Simulation summary

With PBE, we obtain for Cd8S7Se (space group P3m1) (remark: doubtful: it includes the strain energy of another functional's geometry) an E<sub>form</sub> of -0.61 eV/atom.
With PBEsol, we obtain for a sheet of TeMoO6 an E<sub>form</sub> of -1.27 eV/atom.
With PBEsol, we obtain for orthorhombic Ni<sub>3</sub>Cu<sub>3</sub>Sn<sub>2</sub> intermetallic (space group Pmm2) an E<sub>form</sub> of -0.13 eV/atom.
With LDA, we obtain for trigonal PbSnZnS<sub>3</sub> (lead tin zinc sulfide) (space group P3m1) (remark: doubtful: it includes the strain energy of another functional's geometry) an E<sub>form</sub> of -0.55 eV/atom.
With PBE+SOC, we obtain for B1-MoN (space group Fm-3m) an E<sub>form</sub> of 0.00 eV/atom. In the lab, MoN (phase not stated) shows a formation enthalpy of -17 kcal/mol.
Calculations on NbW2MoSe8 (space group Pmm2) with rev-vdW-DF2 yield an E<sub>form</sub> of -0.66 eV/atom.
Calculations on tetragonal AgIn intermetallic (space group P4/mmm) with r2SCAN yield an E<sub>form</sub> of 0.01 eV/atom.
Calculations on orthorhombic ordered Rb<sub>0.5</sub>K<sub>0.5</sub>VF<sub>5</sub> (space group Pmc2<sub>1</sub>) with PBE+U yield an E<sub>form</sub> of -3.16 eV/atom.
With PBE, we obtain for hexagonal AlC<sub>6</sub> (aluminum carbide) (space group P6/mmm) an E<sub>form</sub> of 0.22 eV/atom.
Calculations on tetragonal La<sub>3</sub>Mn<sub>3</sub>Al<sub>2</sub>C<sub>2</sub> (lanthanum manganese aluminum carbide) (space group P-4m2) with PBEsol yield an E<sub>form</sub> of 0.21 eV/atom.
Calculations on Ca2WReO6 (space group Fm-3m) with PBEsol yield an E<sub>form</sub> of -2.22 eV/atom.
Calculations on hexagonal BeHfSi (beryllium hafnium silicide) (space group P6<sub>3</sub>/mmc) with PBE (remark: doubtful: it includes the strain energy of another functional's geometry) yield an E<sub>form</sub> of -0.64 eV/atom.
With LAK, we obtain for perovskite KMgF3 (space group Pm-3m) an E<sub>form</sub> of -3.69 eV/atom.
Calculations on orthorhombic W<sub>6</sub>Mo intermetallic (space group Fmmm) with PBE yield an E<sub>form</sub> of 0.00 eV/atom.
Calculations on tetragonal ordered K<sub>0.6</sub>Na<sub>0.4</sub>Br (space group I4/mmm) with PET-MAD-S 1.6 (machine-learned potential) yield an E<sub>form</sub> of -1.98 eV/atom.
With MACE-MPA-0+D3(BJ) (machine-learned potential), we obtain for TaNbAs2 (space group Imm2) an E<sub>form</sub> of -0.64 eV/atom.
With MACE-MPA-0 (machine-learned potential), we obtain for trigonal ordered Mg<sub>2</sub>Sn<sub>0.5</sub>Si<sub>0.5</sub>O<sub>4</sub> (space group P3m1) an E<sub>form</sub> of -2.55 eV/atom.
With r2SCAN, we obtain for monoclinic Fe<sub>2</sub>CoNi intermetallic (space group P2/m) (remark: doubtful: it includes the strain energy of another functional's geometry) an E<sub>form</sub> of 0.02 eV/atom.
With PET-MAD-S 1.6 (machine-learned potential), we obtain for hexagonal ordered Si<sub>0.5</sub>Ge<sub>0.5</sub> (space group P6<sub>3</sub>/mmc) an E<sub>form</sub> of 0.49 eV/atom.
With PBEsol, we obtain for tetragonal Nb<sub>4</sub>VSi (niobium vanadium silicide) (space group P4/mcc) an E<sub>form</sub> of -0.14 eV/atom.
With PBE+D3(BJ), we obtain for rhombohedral NaAg<sub>4</sub>P<sub>2</sub> (sodium silver phosphide) (space group R-3m) (remark: doubtful: it includes the strain energy of another functional's geometry) an E<sub>form</sub> of 0.02 eV/atom.
Calculations on In2SeS (space group P3m1) with MACE-MPA-0+D3(BJ) (machine-learned potential) yield an E<sub>form</sub> of -0.55 eV/atom.
Calculations on SrAl2HfO6 (space group P4/mmm) with rSCAN (remark: doubtful: it includes the strain energy of another functional's geometry) yield an E<sub>form</sub> of -3.29 eV/atom.
With PBEsol, we obtain for CdLa2MoO6 (space group R-3) an E<sub>form</sub> of -2.50 eV/atom.